DFT results

## electron-attachment-induced cleavage of vapor-phase TaOI2 into neutral TaOI and the atomic iodine anion
r2SCAN-D4//ωB97X-D3(BJ) results
remark: not checked against measurements; a ground state's spin is unsure
E_th (thermochemical, 0 K): 0.82 eV

## wurtzite GaN, Ga-site Ca, total magnetic moment 1 μB for q = 0 and 0 μB for q = -1
DD-r2SCAN results
remark: from an extrapolated curve; such barriers missed their lab check, and real ones can be far lower
electron capture barrier from Marcus theory (initial charge state 0): 2.13 eV
E_b,p (classical, CC diagram, q = -1 before capture): 0.02 eV
Marcus activation energy for hole capture by the defect in charge state -1: 0.01 eV